{"compound": "Ag3AlMg", "space_group": "P21/c", "method": "G0W0 from r²SCAN", "τe at 2 eV (G₀W₀) [fs]": 16.9, "electron IMFP at 2 eV (G0W0) [nm]": 10.2, "electron IMFP at 5 eV (G0W0) [nm]": 2.4, "inelastic lifetime τ of 2 eV holes in the G0W0 approximation [fs]": 10.7, "inelastic mean free path (IMFP) of 2 eV holes from G₀W₀ [nm]": 9.7}
{"compound": "AuSi", "space_group": "Cmcm", "method": "G0W0 from r²SCAN", "τe at 2 eV (G₀W₀) [fs]": 13.5, "electron IMFP at 2 eV (G0W0) [nm]": 8.6, "electron IMFP at 5 eV (G0W0) [nm]": 2.1, "inelastic lifetime τ of 2 eV holes in the G0W0 approximation [fs]": 18.9, "inelastic mean free path (IMFP) of 2 eV holes from G₀W₀ [nm]": 9.9}
{"compound": "Zr4NbC5", "space_group": "I4/mmm", "method": "G0W0 from r²SCAN", "τe at 2 eV (G₀W₀) [fs]": 9.6, "electron IMFP at 2 eV (G0W0) [nm]": 5.9, "electron IMFP at 5 eV (G0W0) [nm]": 1.2, "inelastic lifetime τ of 2 eV holes in the G0W0 approximation [fs]": 15.2, "inelastic mean free path (IMFP) of 2 eV holes from G₀W₀ [nm]": 8.8}
{"compound": "Ca2HgTl", "space_group": "Amm2", "system": "start: r²SCAN", "method": "G0W0 from r²SCAN", "τe at 2 eV (G₀W₀) [fs]": 5.6, "electron IMFP at 2 eV (G0W0) [nm]": 2.5, "inelastic lifetime τ of 2 eV holes in the G0W0 approximation [fs]": 2.1, "inelastic mean free path (IMFP) of 2 eV holes from G₀W₀ [nm]": 1.4, "electron IMFP at 5 eV (G0W0) [nm]": 0.4}
{"compound": "SrAl2Ge2", "space_group": "P-3m1", "method": "G0W0 from r²SCAN", "τe at 2 eV (G₀W₀) [fs]": 15.9, "electron IMFP at 2 eV (G0W0) [nm]": 10.4, "electron IMFP at 5 eV (G0W0) [nm]": 2.9, "inelastic lifetime τ of 2 eV holes in the G0W0 approximation [fs]": 10.3, "inelastic mean free path (IMFP) of 2 eV holes from G₀W₀ [nm]": 5.5}
{"compound": "NiAs-type AlP", "space_group": "P63/mmc", "method": "G0W0 from r²SCAN", "τe at 2 eV (G₀W₀) [fs]": 13.7, "electron IMFP at 2 eV (G0W0) [nm]": 11.2, "electron IMFP at 5 eV (G0W0) [nm]": 4.1, "inelastic lifetime τ of 2 eV holes in the G0W0 approximation [fs]": 6.4, "inelastic mean free path (IMFP) of 2 eV holes from G₀W₀ [nm]": 5.9}
{"compound": "NiSnSr", "space_group": "P21/c", "method": "G0W0 from r²SCAN", "τe at 2 eV (G₀W₀) [fs]": 5.8, "electron IMFP at 2 eV (G0W0) [nm]": 2.1, "electron IMFP at 5 eV (G0W0) [nm]": 0.65, "inelastic lifetime τ of 2 eV holes in the G0W0 approximation [fs]": 3.5, "inelastic mean free path (IMFP) of 2 eV holes from G₀W₀ [nm]": 0.4}
{"compound": "Nb5Al2C3", "space_group": "R-3m", "method": "G0W0 from r²SCAN", "τe at 2 eV (G₀W₀) [fs]": 8.6, "electron IMFP at 2 eV (G0W0) [nm]": 2.9, "electron IMFP at 5 eV (G0W0) [nm]": 0.6, "inelastic lifetime τ of 2 eV holes in the G0W0 approximation [fs]": 10.4, "inelastic mean free path (IMFP) of 2 eV holes from G₀W₀ [nm]": 3.1}
{"compound": "HfTaPt6", "space_group": "P63/mmc", "method": "G0W0 from r²SCAN", "τe at 2 eV (G₀W₀) [fs]": 9.6, "electron IMFP at 2 eV (G0W0) [nm]": 2.0, "electron IMFP at 5 eV (G0W0) [nm]": 0.9, "inelastic lifetime τ of 2 eV holes in the G0W0 approximation [fs]": 13.0, "inelastic mean free path (IMFP) of 2 eV holes from G₀W₀ [nm]": 4.0}
{"compound": "AcAl3", "space_group": "P63/mmc", "method": "G0W0 from r²SCAN", "τe at 2 eV (G₀W₀) [fs]": 12.6, "electron IMFP at 2 eV (G0W0) [nm]": 7.5, "electron IMFP at 5 eV (G0W0) [nm]": 1.4, "inelastic lifetime τ of 2 eV holes in the G0W0 approximation [fs]": 5.6, "inelastic mean free path (IMFP) of 2 eV holes from G₀W₀ [nm]": 2.8}
{"compound": "GaGeSr", "space_group": "P63/mmc", "method": "G0W0 from r²SCAN", "τe at 2 eV (G₀W₀) [fs]": 6.7, "electron IMFP at 2 eV (G0W0) [nm]": 4.0, "electron IMFP at 5 eV (G0W0) [nm]": 1.0, "inelastic lifetime τ of 2 eV holes in the G0W0 approximation [fs]": 6.9, "inelastic mean free path (IMFP) of 2 eV holes from G₀W₀ [nm]": 2.74}
{"compound": "Y2InSn3", "space_group": "Amm2", "system": "start: r²SCAN", "method": "G0W0 from r²SCAN", "τe at 2 eV (G₀W₀) [fs]": 10.1, "electron IMFP at 2 eV (G0W0) [nm]": 5.4, "inelastic lifetime τ of 2 eV holes in the G0W0 approximation [fs]": 5.9, "inelastic mean free path (IMFP) of 2 eV holes from G₀W₀ [nm]": 3.1, "electron IMFP at 5 eV (G0W0) [nm]": 0.9}
{"compound": "Rh4Si3As", "space_group": "Pm", "method": "G0W0 from r²SCAN", "τe at 2 eV (G₀W₀) [fs]": 11.0, "electron IMFP at 2 eV (G0W0) [nm]": 5.2, "electron IMFP at 5 eV (G0W0) [nm]": 1.6, "inelastic lifetime τ of 2 eV holes in the G0W0 approximation [fs]": 7.0, "inelastic mean free path (IMFP) of 2 eV holes from G₀W₀ [nm]": 1.5}
{"compound": "Al2CTi6", "space_group": "P-3m1", "system": "start: r²SCAN", "method": "G0W0 from r²SCAN", "τe at 2 eV (G₀W₀) [fs]": 4.0, "electron IMFP at 2 eV (G0W0) [nm]": 0.5, "inelastic lifetime τ of 2 eV holes in the G0W0 approximation [fs]": 3.3, "inelastic mean free path (IMFP) of 2 eV holes from G₀W₀ [nm]": 0.6, "electron IMFP at 5 eV (G0W0) [nm]": 0.2}
{"compound": "N3Sc2Zr", "space_group": "Immm", "method": "G0W0 from r²SCAN", "τe at 2 eV (G₀W₀) [fs]": 7.0, "electron IMFP at 2 eV (G0W0) [nm]": 5.1, "electron IMFP at 5 eV (G0W0) [nm]": 1.0, "inelastic lifetime τ of 2 eV holes in the G0W0 approximation [fs]": 19.0, "inelastic mean free path (IMFP) of 2 eV holes from G₀W₀ [nm]": 9.2}
{"compound": "MgPd2Si", "space_group": "Cmcm", "method": "G0W0 from r²SCAN", "τe at 2 eV (G₀W₀) [fs]": 11.1, "electron IMFP at 2 eV (G0W0) [nm]": 8.4, "electron IMFP at 5 eV (G0W0) [nm]": 2.5, "inelastic lifetime τ of 2 eV holes in the G0W0 approximation [fs]": 12.7, "inelastic mean free path (IMFP) of 2 eV holes from G₀W₀ [nm]": 4.8}
{"compound": "AlCu", "space_group": "Pm-3m", "method": "G0W0 from r²SCAN", "τe at 2 eV (G₀W₀) [fs]": 11.5, "electron IMFP at 2 eV (G0W0) [nm]": 17.8, "electron IMFP at 5 eV (G0W0) [nm]": 4.4, "inelastic lifetime τ of 2 eV holes in the G0W0 approximation [fs]": 16.8, "inelastic mean free path (IMFP) of 2 eV holes from G₀W₀ [nm]": 17.8}
{"compound": "FeB-type SiTi", "space_group": "Pnma", "method": "G0W0 from r²SCAN", "τe at 2 eV (G₀W₀) [fs]": 6.1, "electron IMFP at 2 eV (G0W0) [nm]": 1.1, "electron IMFP at 5 eV (G0W0) [nm]": 0.5, "inelastic lifetime τ of 2 eV holes in the G0W0 approximation [fs]": 7.6, "inelastic mean free path (IMFP) of 2 eV holes from G₀W₀ [nm]": 2.1}
{"compound": "CHf2In MAX phase", "space_group": "P63/mmc", "method": "G0W0 from r²SCAN", "τe at 2 eV (G₀W₀) [fs]": 10.2, "electron IMFP at 2 eV (G0W0) [nm]": 6.1, "electron IMFP at 5 eV (G0W0) [nm]": 1.0, "inelastic lifetime τ of 2 eV holes in the G0W0 approximation [fs]": 6.7, "inelastic mean free path (IMFP) of 2 eV holes from G₀W₀ [nm]": 2.5}
{"compound": "AgIn", "space_group": "Pm-3m", "method": "G0W0 from r²SCAN", "τe at 2 eV (G₀W₀) [fs]": 12.8, "electron IMFP at 2 eV (G0W0) [nm]": 20.3, "electron IMFP at 5 eV (G0W0) [nm]": 4.5, "inelastic lifetime τ of 2 eV holes in the G0W0 approximation [fs]": 12.7, "inelastic mean free path (IMFP) of 2 eV holes from G₀W₀ [nm]": 15.4}
{"compound": "Co2Ga2Ge", "space_group": "P-3m1", "method": "G0W0 from r²SCAN", "τe at 2 eV (G₀W₀) [fs]": 7.3, "electron IMFP at 2 eV (G0W0) [nm]": 3.9, "electron IMFP at 5 eV (G0W0) [nm]": 2.3, "inelastic lifetime τ of 2 eV holes in the G0W0 approximation [fs]": 2.4, "inelastic mean free path (IMFP) of 2 eV holes from G₀W₀ [nm]": 0.4}
{"compound": "Be4Ru", "space_group": "I4/m", "method": "G0W0 from r²SCAN", "τe at 2 eV (G₀W₀) [fs]": 8.1, "electron IMFP at 2 eV (G0W0) [nm]": 5.9, "electron IMFP at 5 eV (G0W0) [nm]": 1.6, "inelastic lifetime τ of 2 eV holes in the G0W0 approximation [fs]": 10.3, "inelastic mean free path (IMFP) of 2 eV holes from G₀W₀ [nm]": 3.2}
{"compound": "HgPPt5", "space_group": "P4/mmm", "method": "G0W0 from r²SCAN", "τe at 2 eV (G₀W₀) [fs]": 11.5, "electron IMFP at 2 eV (G0W0) [nm]": 8.1, "electron IMFP at 5 eV (G0W0) [nm]": 2.3, "inelastic lifetime τ of 2 eV holes in the G0W0 approximation [fs]": 4.8, "inelastic mean free path (IMFP) of 2 eV holes from G₀W₀ [nm]": 1.27}
{"compound": "Ir3Li", "space_group": "Imm2", "method": "G0W0 from r²SCAN", "τe at 2 eV (G₀W₀) [fs]": 5.9, "electron IMFP at 2 eV (G0W0) [nm]": 3.7, "electron IMFP at 5 eV (G0W0) [nm]": 1.6, "inelastic lifetime τ of 2 eV holes in the G0W0 approximation [fs]": 4.0, "inelastic mean free path (IMFP) of 2 eV holes from G₀W₀ [nm]": 1.4}
{"compound": "AlB", "space_group": "R-3m", "method": "G0W0 from r²SCAN", "τe at 2 eV (G₀W₀) [fs]": 13.8, "electron IMFP at 2 eV (G0W0) [nm]": 19.3, "electron IMFP at 5 eV (G0W0) [nm]": 4.0, "inelastic lifetime τ of 2 eV holes in the G0W0 approximation [fs]": 13.3, "inelastic mean free path (IMFP) of 2 eV holes from G₀W₀ [nm]": 15.1}
{"compound": "NbW3", "space_group": "Fm-3m", "method": "G0W0 from r²SCAN", "τe at 2 eV (G₀W₀) [fs]": 24.7, "electron IMFP at 2 eV (G0W0) [nm]": 20.4, "electron IMFP at 5 eV (G0W0) [nm]": 1.8, "inelastic lifetime τ of 2 eV holes in the G0W0 approximation [fs]": 11.4, "inelastic mean free path (IMFP) of 2 eV holes from G₀W₀ [nm]": 5.2}
{"compound": "CaHf3N4", "space_group": "Cmmm", "system": "start: r²SCAN", "method": "G0W0 from r²SCAN", "τe at 2 eV (G₀W₀) [fs]": 6.0, "electron IMFP at 2 eV (G0W0) [nm]": 4.2, "inelastic lifetime τ of 2 eV holes in the G0W0 approximation [fs]": 5.5, "inelastic mean free path (IMFP) of 2 eV holes from G₀W₀ [nm]": 4.1, "electron IMFP at 5 eV (G0W0) [nm]": 1.2}
{"compound": "Pd3Bi2Te2", "space_group": "C2/m", "method": "G0W0 from r²SCAN", "τe at 2 eV (G₀W₀) [fs]": 7.2, "electron IMFP at 2 eV (G0W0) [nm]": 2.9, "electron IMFP at 5 eV (G0W0) [nm]": 1.89, "inelastic lifetime τ of 2 eV holes in the G0W0 approximation [fs]": 9.7, "inelastic mean free path (IMFP) of 2 eV holes from G₀W₀ [nm]": 2.0}
{"compound": "YZr4N5", "space_group": "I4/m", "system": "start: r²SCAN", "method": "G0W0 from r²SCAN", "τe at 2 eV (G₀W₀) [fs]": 6.3, "electron IMFP at 2 eV (G0W0) [nm]": 4.08, "inelastic lifetime τ of 2 eV holes in the G0W0 approximation [fs]": 5.9, "inelastic mean free path (IMFP) of 2 eV holes from G₀W₀ [nm]": 4.8, "electron IMFP at 5 eV (G0W0) [nm]": 0.8}
{"compound": "La4N4Zr", "space_group": "R-3m", "method": "G0W0 from r²SCAN", "τe at 2 eV (G₀W₀) [fs]": 4.8, "electron IMFP at 2 eV (G0W0) [nm]": 0.8, "electron IMFP at 5 eV (G0W0) [nm]": 0.3}
{"compound": "ScSi", "space_group": "Pnma", "method": "G0W0 from r²SCAN", "τe at 2 eV (G₀W₀) [fs]": 5.9, "electron IMFP at 2 eV (G0W0) [nm]": 2.0, "electron IMFP at 5 eV (G0W0) [nm]": 0.4, "inelastic lifetime τ of 2 eV holes in the G0W0 approximation [fs]": 7.1, "inelastic mean free path (IMFP) of 2 eV holes from G₀W₀ [nm]": 2.3}
{"compound": "VWB2", "space_group": "Amm2", "method": "G0W0 from r²SCAN", "τe at 2 eV (G₀W₀) [fs]": 5.44, "electron IMFP at 2 eV (G0W0) [nm]": 1.7, "electron IMFP at 5 eV (G0W0) [nm]": 0.6, "inelastic lifetime τ of 2 eV holes in the G0W0 approximation [fs]": 9.7, "inelastic mean free path (IMFP) of 2 eV holes from G₀W₀ [nm]": 4.4}